Calculated properties

| Formula | Symmetry | Case | Method | Remark | Result |
|---|---|---|---|---|---|
| Sn₃NiPd₂Sc₃ | P31m | indium incorporated on the tin sublattice, 1 of 9 replaced | HSEsol | - | density of states within about 0.4 eV of the Fermi level 0.254 states/eV per atom |
| La₅B₂N₄O₂ | P-1 | neutral vacancy on the oxygen sublattice, 26-atom simulation cell | r2SCAN | - | density of states within about 0.4 eV of the Fermi level 0.281 states/eV per atom |
| AuYSi | Cmc2₁ | - | r2SCAN | - | density of states within about 0.4 eV of the Fermi level 0.382 states/eV per atom; shear modulus (Hill average) 49.41 GPa; Young's modulus (Hill average) 127.6 GPa; Poisson's ratio (Hill average) 0.291; longitudinal speed of sound in a polycrystal 4.471 km/s; transverse speed of sound in a polycrystal 2.425 km/s |
| LuCuO3 | R-3c | - | PBEsol | - | density of states within about 0.4 eV of the Fermi level 0.281 states/eV per atom |
| antiperovskite InLa₃O | - | bismuth incorporated on the indium sublattice, 1 of 8 replaced | LDA | doubtful | density of states within about 0.4 eV of the Fermi level 0.808 states/eV per atom |
| V₂Ti₂ZrN₅ | R-3m | sulfur incorporated on the nitrogen sublattice (next to 6 V), 1 of 20 replaced | PBEsol | - | density of states within about 0.4 eV of the Fermi level 0.469 states/eV per atom; spin polarisation near the Fermi level -0.50 %; net spin moment of the cell 0.755 μB; largest spin moment on one atom 0.469 μB |
| Pd₆La₂B | R-3m | aluminum incorporated on the boron sublattice, 1 of 4 replaced | r2SCAN | - | density of states within about 0.4 eV of the Fermi level 0.318 states/eV per atom |
| Al₄Cu₃ | R-3m | tin incorporated on the aluminum sublattice (next to 6 Al and 6 Cu), 6.25% Sn-doped | PBEsol | - | density of states within about 0.4 eV of the Fermi level 0.319 states/eV per atom |